DFT results

DFT-HSE06 run on ZnCuMg4 (100) surface [I422, tetragonal], film thickness 16.4 Å finished: calculated energy band gap = 0.00 eV
HSEsol run on Mo5V6Ti (010) surface [Cmmm, orthorhombic], film thickness 19.4 Å finished: calculated energy band gap = 0.00 eV
DFT-HSE06 run on NiIr3 (110) surface [P4/mmm, tetragonal], film thickness 5.7 Å finished: calculated energy band gap = 0.00 eV
DFT-HSE06 run on TaW5 [C2/m] finished: calculated energy band gap = 0.00 eV
DFT-r2SCAN run on Nb2Se, thin film exposing the (100) face, slab thickness of about 14 Å finished: calculated energy band gap = 0.00 eV
DFT-HSE06 run on LaRhIn2 [Cmcm], (001) surface, 4.0 Å film finished: calculated energy band gap = 0.00 eV
HISS run on PdFeOTe [P4/nmm], (101) surface, 7.0 Å film finished: calculated energy band gap = 0.00 eV
DFT-HSE06 run on Au2Ba (110) surface [I41/amd, tetragonal], film thickness 7.8 Å finished: calculated energy band gap = 0.00 eV
r²SCAN-L run on V2AlTiC4 [C2/m, monoclinic] finished: calculated energy band gap = 0.00 eV
HISS run on TiSnS3Se [Cm], sheet, 2 layers finished: calculated energy band gap = 0.60 eV
DFT-HSE06 run on GaAu2MgBa [I-4m2, tetragonal] finished: calculated energy band gap = 0.00 eV
BEEF-vdW run on TiCo5 [Cmmm] (remark: doubtful) finished: calculated energy band gap = 0.00 eV
DFT-r2SCAN run on Al5FeRu4 (110) surface [P4/mmm, tetragonal], film thickness 8.4 Å finished: calculated energy band gap = 0.00 eV
DFT-HSE06 run on baryte (barium sulphate), (001) surface plane, film thickness 3.6 Å finished: calculated energy band gap = 5.91 eV
HSEsol run on VSn2 [P6422], (0001) surface, 4.9 Å film finished: calculated energy band gap = 0.00 eV
HSE06+D3(BJ) run on InSbSSe2 [P3m1], sheet, 2 layers finished: calculated energy band gap = 0.74 eV